Simulation summary

## ordered Ge<sub>0.875</sub>Si<sub>0.125</sub> [No. 160]
DFT-r2SCAN results
remark: without LO-TO splitting
maximum zone-center phonon frequency (no LO-TO splitting): 398 cm⁻¹

## NaLiSn2Br6 [R3]
HISS+SOC results
conduction-band effective mass: 1.15 m₀

## MgHg<sub>6</sub>Se<sub>5</sub>Te<sub>2</sub> [No. 160]
DFT-PBEsol results
V/N: 30 Å^3/atom

## Na2ZnSiS2Se2 [Fmm2], +1.2% biaxial strain in the (010) plane
DFT-r2SCAN results
strain-induced change in total energy: 2.013 meV per atom
⟨σ<sub>∥</sub>⟩ (tension positive): 1.091 GPa

## Bi<sub>4</sub>S<sub>4</sub>I<sub>3</sub>Cl [No. 8], keeping the Bi<sub>4</sub>Se<sub>4</sub>I<sub>3</sub>Cl lattice
rVV10 results
wavenumber of the lowest-lying optical phonon at the Brillouin zone centre (negative if imaginary): 14.54 cm⁻¹

## Ba<sub>4</sub>Tl<sub>3</sub>InSb<sub>4</sub> [No. 8]
DFT-HSE06 results
calculated band-gap energy: 1.0 eV

## Na<sub>2</sub>MnSnS<sub>4</sub> [No. 82]
DFT-r2SCAN results
B<sub>0</sub>: 29 GPa

## CaS [No. 194], -1% [11-20] uniaxial strain
DD-PBE0 results
calculated band-gap energy: 4.0 eV
experiment: unstrained CaS (Fm-3m): band gap 4.41 eV

## ordered Mg<sub>0.8</sub>Zn<sub>0.2</sub>Se [No. 166]
DFT-PBEsol results
C<sub>13</sub>: 38.40 GPa
C<sub>33</sub>: 126.0 GPa
C<sub>44</sub>: 40.79 GPa
ν (Hill average): 0.248
polycrystalline P-wave velocity: 5.124 km s⁻¹
speed of sound (shear waves, polycrystal): 2.967 km s⁻¹

## CrCdGaF<sub>6</sub> [No. 149]
DD-RSH-CAM results
largest single-site spin moment (m<sub>max</sub>): 2.928 μB

## IrPdIn [C2/m]
DFT-PBEsol results
polycrystalline P-wave velocity: 4.467 km s⁻¹
speed of sound (shear waves, polycrystal): 2.138 km s⁻¹
θ<sub>D</sub>^el: 284.6 K

## TiO [P-62m], +1.5% biaxial strain in the (0001) plane
HSE12 results
remark: without LO-TO splitting
maximum zone-center phonon frequency (no LO-TO splitting): 584 cm⁻¹

## Rb<sub>2</sub>NaCaF<sub>6</sub> [No. 225], under an applied pressure of 12 GPa
DFT-r2SCAN results
a-axis length: 8.289 Å
mass density: 4.059 g/cm^3
average distance from each atom to its closest neighbor: 2.222 Å
shortest Na–neighbor distance in the first coordination shell: 2.036 Å
maximum first-shell bond length around sodium: 2.036 Å
(V − V<sub>0</sub>)/V<sub>0</sub>: -17.81 %

## RhGaS [No. 31], -2% [010] uniaxial strain
HISS results
calculated smallest direct gap: 1.336 eV
strain-induced change in total energy: 4.248 meV per atom
uniaxial stress (tension positive): -4.197 GPa

## BaMgHg<sub>2</sub>Al<sub>2</sub> [No. 164]
DFT-HSE06 results
enthalpy of formation: -0.3 eV/atom

## Ta<sub>3</sub>ZrC<sub>4</sub> [No. 47]
PET-MAD-S 1.6 (machine-learned potential) results
remark: without LO-TO splitting
maximum zone-center phonon frequency (no LO-TO splitting): 639 cm⁻¹